DFT results

| formula | space group | case | functional | remark | result |
|---|---|---|---|---|---|
| Ge0.373Si0.627 | Fd-3m, No. 227 | statistically disordered mixed crystal | r²SCAN | - | energy of mixing 8.5 meV per atom; solid-solution interaction parameter W 0.036 eV per shared site; volumetric mass density 3.53 g/cc; volume expansion relative to Vegard's rule -0.5 % |
| Ti0.762Zr0.238Te2 | P-3m1, No. 164 | statistically disordered mixed crystal | r2SCAN+rVV10 | - | energy of mixing 9.4 meV per atom; solid-solution interaction parameter W 0.155 eV per shared site; volumetric mass density 6.16 g/cc; volume expansion relative to Vegard's rule 0.0 % |
| Ni0.067B0.933As | F-43m, No. 216 | statistically disordered mixed crystal | r²SCAN | - | energy of mixing 38.3 meV per atom; solid-solution interaction parameter W 1.232 eV per shared site; net magnetic spin moment μ_spin 0.03 μB per atom; volumetric mass density 5.29 g/cc; volume expansion relative to Vegard's rule 0.1 % |
| BeSe0.369S0.631 | F-43m, No. 216 | statistically disordered mixed crystal | r²SCAN | - | energy of mixing 12.6 meV per atom; solid-solution interaction parameter W 0.108 eV per shared site; volumetric mass density 3.15 g/cc; volume expansion relative to Vegard's rule 0.0 % |
| V0.25Ga0.75N | P63mc, No. 186 | statistically disordered mixed crystal | r²SCAN | - | energy of mixing 125.4 meV per atom; solid-solution interaction parameter W 1.337 eV per shared site; volumetric mass density 5.67 g/cc; volume expansion relative to Vegard's rule 4.1 % |
| Cu2Zn0.083Mg0.917SiSe4 | Pmn21, No. 31 | statistically disordered mixed crystal | r²SCAN | - | energy of mixing 0.3 meV per atom; solid-solution interaction parameter W 0.033 eV per shared site; volumetric mass density 4.73 g/cc; volume expansion relative to Vegard's rule 0.0 % |
| Ni0.5Rh0.5Al | Pm-3m | random alloy | r²SCAN | - | energy of mixing 33.9 meV per atom; solid-solution interaction parameter W 0.272 eV per shared site; volumetric mass density 7.13 g/cc; volume expansion relative to Vegard's rule 0.9 % |
| Mo3S3Se | R-3, No. 148 | statistically disordered mixed crystal | r²SCAN | - | energy of mixing 1.8 meV per atom; solid-solution interaction parameter W 0.017 eV per shared site; volumetric mass density 5.46 g/cc; volume expansion relative to Vegard's rule 0.6 % |
| Bi0.75Sb1.25Se3 | Pnma, No. 62 | statistically disordered mixed crystal | r2SCAN+rVV10 | - | energy of mixing -0.2 meV per atom; solid-solution interaction parameter W -0.002 eV per shared site; volumetric mass density 6.45 g/cc; volume expansion relative to Vegard's rule 0.3 % |
| Zn0.767Mg0.233SiAs2 | I-42d, No. 122 | statistically disordered mixed crystal | r²SCAN | - | energy of mixing 6.6 meV per atom; solid-solution interaction parameter W 0.148 eV per shared site; volumetric mass density 4.43 g/cc; volume expansion relative to Vegard's rule 0.0 % |
| Co0.762Ni0.238Si2 | Fm-3m, No. 225 | statistically disordered mixed crystal | r²SCAN | - | energy of mixing -29.9 meV per atom; solid-solution interaction parameter W -0.495 eV per shared site; volumetric mass density 5.07 g/cc; volume expansion relative to Vegard's rule -0.5 % |
| ScAs0.267Sb0.733 | Fm-3m, No. 225 | statistically disordered mixed crystal | r2SCAN+rVV10 | - | energy of mixing 25.0 meV per atom; solid-solution interaction parameter W 0.256 eV per shared site; volumetric mass density 5.37 g/cc; volume expansion relative to Vegard's rule 0.2 % |
| Sb0.071B0.929N | P21/m, No. 11 | statistically disordered mixed crystal | r2SCAN+rVV10 | The cell didn't keep the structure that is given, since its atoms moved up to 1.6 Å from their sites, the atoms of one kind of site moved 0.34 Å together and it was strained by 21%, so its values are those of a distorted form | energy of mixing 26.4 meV per atom; solid-solution interaction parameter W 0.797 eV per shared site; volumetric mass density 2.46 g/cc; volume expansion relative to Vegard's rule 24.4 % |
| Ni0.233Co0.767Al | Pm-3m | random alloy | r²SCAN | - | energy of mixing 9.2 meV per atom; solid-solution interaction parameter W 0.103 eV per shared site; volumetric mass density 6.19 g/cc; volume expansion relative to Vegard's rule 0.4 % |
| Ge0.5Ru0.5O2 | P42/mnm, No. 136 | statistically disordered mixed crystal | r²SCAN | - | energy of mixing 25.8 meV per atom; solid-solution interaction parameter W 0.309 eV per shared site; net magnetic spin moment μ_spin 0.00 μB per atom; volumetric mass density 6.60 g/cc; volume expansion relative to Vegard's rule 0.9 % |
| Ba5Nb3.5Ta0.5O15 | P-3m1 | random alloy | r²SCAN | - | energy of mixing -0.2 meV per atom; solid-solution interaction parameter W -0.009 eV per shared site; volumetric mass density 6.45 g/cc; volume expansion relative to Vegard's rule 0.0 % |